DFT results

crystal, system, method, remark, ¹⁷O QCC (C_Q) [MHz], asymmetry parameter η of the electric field gradient tensor
InGaZnO4 in a low-density amorphous state at 4.75 g/cm³, "O atom (bonded to 1 In, 1 Ga and 2 Zn; 2.91 Å from the defect) at interstitial H (charge +1; as a hydroxyl; nearest metals In at 2.6 Å, In at 2.6 Å, Zn at 2.8 Å, In at 2.8 Å and Zn at 3.0 Å)", DFT (r2SCAN), "such values missed their lab check; a learned potential made the glass; the sign means little, as η is near 1", 1.98, 0.98